ScF3(100) slab at its fivefold-coordinated site, reaction Sc(acnac)* + F* + Hacnac(g) → Sc(acnac)2* + HF(g) (acnac = 4-iminopent-2-en-2-olate) at a top Sc atom (originally bonded to 5 F), 1.62 nm² cell; rev-vdW-DF2//r2SCAN+rVV10 (remark: not checked against measurements; a state may be metastable; includes a rearrangement of the surface); ligand-uptake reaction energy 0.93 eV